First-principles data

| crystal | space group | system | functional | remark | result |
|---|---|---|---|---|---|
| the reaction Zr(C2H4)Br3* → ZrBr3* + C2H4* on Al-terminated D023-ZrAl3(110) | - | - | r2SCAN+rVV10//rev-vdW-DF2 | this method puts whole depositions too far uphill | energy change of the surface reaction, each species adsorbed on its own 0.66 eV |
| Zn diffusion along the coincidence interface of Cu(111) with Ru(0001) | - | 13:12 interface supercell, azimuthal rotation 16.1°, misfit strain of -2.7% and -2.7% taken up by Ru | r²SCAN | this method missed its lab check; an idealized interface | Zn_Cu–V_Cu pair migration barrier along [1̄01] 0.80 eV; Zn_Cu–V_Cu pair migration barrier along [12̄1] 0.80 eV; energy barrier for Zn interstitial or interstitialcy migration along [1̄01] 0.41 eV; energy barrier for Zn interstitial or interstitialcy migration along [12̄1] 0.41 eV |
| a-InGaZnO₄ obtained at a quenching rate of 3 K ps⁻¹ | - | Ga atom (bonded to 4 O; 3.18 Å from the defect) at an O vacancy with one H 3.4 Å away (charge -1; as H on metal; the missing O was bonded to 2 Ga and 2 Zn; the metals nearest to the vacant site are Zn at 1.3 Å, Zn at 1.6 Å, Ga at 2.3 Å, In at 2.8 Å and Ga at 3.2 Å) | r²SCAN | not checked against measurements; a learned potential made the glass; it may ionize in a larger cell; metals trap two of the electrons, and in HSE06 such forms are almost never as stable as charge +1; without the cell's charged background, about 0.2 eV higher per unit of positive charge; with the core hole its sign may differ | ΔE_B(Ga 1s, initial state) with respect to the pristine-film Ga average -0.23 eV; Ga 1s binding energy shift without final-state effects, relative to the same atom in the absence of the defect -0.27 eV |
| a-InGaZnO (In:Ga:Zn = 2:1:2) | - | H on metal at an O vacancy holding one H (charge +1) | LAK on r2SCAN geometries | such values missed their lab check, which had only other elements; a learned potential made the glass; some sites include a lasting rearrangement of the glass | ²H NQCC magnitude abs(C_Q), averaged over the 3 sites where it is bonded to 2 Zn 0.054 MHz |
| step HCl* → Cl* + H* on the Si-terminated Mo₃Si(110) surface with a Cl precoverage of 8.9 nm⁻² | - | cell cross-section 1.35 nm^2 | harmonic transition-state theory on optB88-vdW//rev-vdW-DF2 | the same calculation in rev-vdW-DF2 missed its lab check on clean surfaces' barriers; the layer rearranges into a higher form than its reference, and a lower one may exist | log10 of the rate constant of the forward reaction in s⁻¹ at 200 °C -2.4; log10 of the rate constant of the forward reaction in s⁻¹ at 300 °C -0.1; log10 of the rate constant of the forward reaction in s⁻¹ at 400 °C 1.6; log10 of the reverse reaction rate per site in s⁻¹ at unit coverages and 300 °C 4.0; log10 of the reactive sticking probability at 300 °C, assuming no blocking by the layer -12.4 |
| Zn₂SnO₄ (P₄₁₂₂) with Ti replacing 6.25% of the Zn atoms, i.e. 1.5×10²¹ Ti atoms per cm³ | - | ordered neutral dopants, site CN = 6 (O neighbors), undoped-host lattice (r2SCAN), site sym. 2, w/o SOC | HSE06 on r2SCAN geometries | not checked against measurements | mean position of the majority-spin Ti d resonance in the conduction band with respect to the valence band top 5.76 eV; minimum energy of the spin-majority Ti d level in the CB, measured from the valence band maximum 5.39 eV; majority-spin Ti d CB resonance, upper edge above E_v 6.05 eV; occupancy of the majority-spin Ti d-like state in the CB 0.0 %; Ti character of the majority spin Ti d-derived conduction-band level 64 % |
| wurtzite-type ZnO with sodium substituted on 8.33% and boron on 8.33% of the cation sites | - | zero pressure, one Zn₄₀Na₄B₄O₄₈ SQS | r2SCAN+rVV10 | not checked against measurements | kt² 12.3 % |
| (001)-oriented monoclinic HfO₂ on amorphous SiO₂ | - | Hf atom (bonded to 6 O at 2.04 to 2.37 Å; 2.1 Å from the defect's centre; 1.5 Å into the monoclinic HfO2 from the interface) at an O vacancy (charge -2; 3.4 Å into the monoclinic HfO2 from the interface) in a stack | PBEsol ΔSCF on HSE06 geometries | atoms' shifts narrowly missed their lab check; one small model of the interface; the frozen core made Hf's shifts 21% too large in test molecules | Hf 4f core-level shift relative to the same atom in the defect-free structure -1.67 eV; contribution of initial-state effects to the hafnium 4f XPS shift compared with the same atom without the defect -0.85 eV; contribution of final-state screening to the hafnium 4f XPS shift compared with the same atom without the defect -0.82 eV |
| near-interfacial Cl_i defect in an a-Al₂O₃/a-InGaZnO₄ stack | - | host: amorphous InGaZnO₄, depth from interface 1: 0.9 Å, coordination at charge +1: 1 Ga + 1 Zn, at charge -1: 1 Ga + 1 Zn | HSE06 | one site in one model; includes a wider rearrangement of the stack; involves a charge at which the stack's own anions bond to each other; the defect moves or rebonds away from this site; not converged with the cell's size; this method missed its lab check | (+1/-1) charge transition level above the VBM of amorphous InGaZnO₄ 1.13 eV; separation between the amorphous InGaZnO₄ conduction-band edge and the +1/-1 trap level, E_C − E_t 1.50 eV; (+1/-1) charge transition level above the VBM of amorphous Al₂O₃ 0.73 eV; separation between the amorphous Al₂O₃ conduction-band edge and the +1/-1 trap level, E_C − E_t 4.71 eV |
| C₆H₄O₂²⁻ binding step [Al(C₆H₄O₂)₂(H₂O)₂]⁻ + C₆H₄O₂²⁻ ⇌ [Al(C₆H₄O₂)₃]³⁻ + 2 H₂O in water | - | ligand, in any protonation state: catecholate | r2SCAN-D4/SMD//B3LYP-D4 with 12 explicit outer waters | the same calculation in ωB97M-V/SMD missed its lab check; the method's mean absolute error on like measurements is 2.9 log units | base-10 logarithm of the binding constant K at 25 °C 9.5 |
| wurtzite AlN with In on 16.7% of the cation sites and Y on 16.7% of the cation sites | - | stress-free, one quasi-random Al32In8Y8N48 cell, uniform polarization reversal through the layered hexagonal structure | r²SCAN | not checked against measurements | polarization switching barrier 267.7 meV per formula unit; ΔE between final and initial polarization states, E_final − E_initial, with dopants kept on their original sites 0.0 meV per formula unit; c-axis spontaneous polarization, half the polarization change on switching 116.7 μC/cm2 |
| fluorinated monoclinic HfO2(-111), with 18.3 F per nm² | - | recoil ejection of HfF from the surface, kick along the outward normal to the group HfF as a whole with ligands that it shared with its neighbours, which has 3 Hf-O, 3 Hf-F and 1 F-Hf bonds to the surface and whose Hf lies 2.23 Å below the highest atom, 1.31 nm² cell at 0 K | r2SCAN+rVV10 on r2SCAN geometries | not checked against measurements | energy cost of removing a neutral HfF group with both fragment and surface held rigid 19.74 eV |
| clean Si(001)-(2×1) surface | - | band of the Ge-Si stretch of SiH bonded to two Cl and Ge (one mode per cell) at the reacting site after the step SiH2Cl2(g) → SiHCl2* + H* (at neighbouring atoms of two dimers in one row (bare Ge and bare Ge)), supercell cross-section 2.4 nm² | r2SCAN+rVV10 | the product may have lower forms | harm. freq. 354 cm^-1; harmonic freq. (deuterated, H → D) 342 cm^-1 |
| wurtzite GaN | P63mc | Be on Ga's site next to In on Ga's site, charge 0, spin 1/2, about C1 symmetry, nucleus: In with 4 N at 2.10 to 2.12 Å, part of the defect, 3.82 Å from the atom with the most spin | r2SCAN on HSE06 geometries | the sign means little, as η is near 1 | ¹¹⁵In nuclear quadrupole coupling constant -60.3 MHz |
| Zn4SeS3 | P-43m | As on S's site, an ordered alloy | r²SCAN | - | nearest-neighbour As–Zn distance, charge state 0 2.37 Å; magnitude of the As displacement from its lattice site for defect charge 0 0.06 Å |
| SiH₂(OH)-GeH₃ + HF₂⁻ + NH₄⁺ reaction (aqueous, Si-Ge cleavage, SiGe cluster model) | - | with 3 extra water molecules treated explicitly, 1 mol L⁻¹ preassembled etchant, via an associative pathway | ωB97M-V/C-PCM//B3LYP-D4 | this method missed its lab check; the change with temperature is unreliable; ωB97M-V's barriers for Ge and SiGe are far above those from measured etch rates | log₁₀(k_TST/s⁻¹) per bond (80 °C, [preassociated etchant] = 1 M) 1.7 |